Simulation summary

Ca3P2 (P-3m1, No. 164), +1% strain applied along the [11-20] axis
functional: DFT-PBEsol
V/N: 25.1 A^3/atom

Zn2SSe (Cm)
functional: PET-OMat-S (machine-learned potential)
V/N: 21.9 A^3/atom

Sn3N4 (I-43d, No. 220)
functional: DFT-r2SCAN
calculated minimum direct energy gap: 0.554 eV
expt.: Sn3N4 (γ, spinel, Fd-3m): band gap 1.55 eV

CuO (P42/mmc, No. 131), pressurized to 4 GPa
functional: PBE+D3(BJ)
average DOS within approximately ±0.2 eV of the Fermi level: 0.553 states/eV per atom
mean magnitude of the group velocity on the Fermi surface: 3.001 10⁵ m/s

zinc-blende GaN (F-43m)
functional: DFT-PBEsol
calculated density: 6.104 g cm⁻³
average nearest-neighbour interatomic distance: 1.948 Å
lattice constant a: 4.500 Å
minimum distance from Ga to any other atom: 1.948 Å
expt.: density 6.095 g/cm³ (zincblende), a = 4.52 Å (cubic, 300 K)

BAs, sheet
functional: DFT-r2SCAN
remark: without LO-TO splitting
highest-frequency Γ mode without LO–TO splitting: 841 1/cm

Hf2Al3C4 (P63/mmc)
functional: DFT-PBEsol
V/N: 11.6 A^3/atom

PtTiS2Se2 (P-3m1, No. 164), biaxially strained by +3% in the (0001) plane
functional: rev-vdW-DF2
V/N: 20.9 A^3/atom

VTaBe2B2 (P-6m2, No. 187)
functional: MACE-MPA-0 (machine-learned potential)
C44: 284.4 GPa
isotropic Poisson ratio (VRH): 0.188
polycrystalline longitudinal sound velocity: 8.947 km s⁻¹
transverse sound velocity v_t of the polycrystalline aggregate: 5.548 km s⁻¹
Debye temperature (elastic): 868.5 K

YScSi2O7 (C2, No. 5)
functional: DFT-PBEsol
calculated bandgap energy: 4.57 eV

Cu4AuPd3 (Pmm2, No. 25), -2% strain applied along the [001] axis
functional: DFT-PBEsol
energy difference ΔE with respect to the unstrained lattice: 2.991 meV per atom

MnRb2Te2 (Ibam, No. 72), pressurized to 4 GPa
functional: DFT-PBEsol
longest Te–neighbour distance in the first coordination sphere: 2.658 Å
volumetric strain: -14.01 %